First-principles data

1. tetragonal Hg2SeTe [P-4m2, no. 115], (100) surface plane, 6.7 Å thin film: HSE06 hybrid DFT ionization potential (IP) 5.41 eV
2. CdCN2 [I-42d], (110) surface, 3.4 Å film: HSE06 hybrid DFT ionization potential (IP) 6.12 eV
3. CaHOF [Pmn21], (100) surface, 5.3 Å film: HSE06 hybrid DFT ionization potential (IP) 6.23 eV
4. Ca3W2N6, (101)-oriented film, ~8 Å thick, indexed on the ordered crystal's axes, outermost N replaced by As: DFT (PBEsol) ionization potential (IP) 4.95 eV
5. Rb2Cd2SSe2 [C2/m], (110) surface, 8.1 Å film: r2SCAN meta-GGA ionization potential (IP) 4.42 eV
6. monoclinic Sn2WMo2S10 [Cm, no. 8], isolated sheet, number of layers: 1: GAM ionization potential (IP) 5.63 eV
7. monoclinic AgVF6 [C2/m, no. 12], (100) surface plane, 11.8 Å thin film: HSE06 hybrid DFT ionization potential (IP) 8.53 eV
8. orthorhombic Hg3STe2 [Cmc21, no. 36], (100) surface plane, 13.4 Å thin film: SG4 ionization potential (IP) 4.98 eV
9. monoclinic AgP3O8 [C2/m, no. 12], (110) surface plane, 8.2 Å thin film: DFT (PBEsol) ionization potential (IP) 6.29 eV
10. rhombohedral BaSrTe2 [R3m, no. 160], (11-20) surface plane, 11.7 Å thin film: TM ionization potential (IP) 4.15 eV
11. orthorhombic RbSr2BiO5 [Immm, no. 71], (100) surface plane, 4.2 Å thin film: r2SCAN meta-GGA ionization potential (IP) 4.39 eV
12. monoclinic RhSeI [P21/m, no. 11], isolated sheet, number of layers: 2: rev-vdW-DF2 ionization potential (IP) 5.28 eV
13. RbTlI2 [R3m], (11-20) surface, 14.7 Å film: HISS ionization potential (IP) 5.91 eV
14. Zn2Ge3O8, (100)-oriented film, ~10 Å thick, indexed on the ordered crystal's axes, outermost Zn replaced by Cd: HSE06 hybrid DFT ionization potential (IP) 5.75 eV
15. pyrite-type PbO2, (110) surface plane, 3.8 Å thin film: DFT (PBEsol) ionization potential (IP) 7.32 eV
16. At2Br, isolated sheet: optB88-vdW ionization potential (IP) 6.12 eV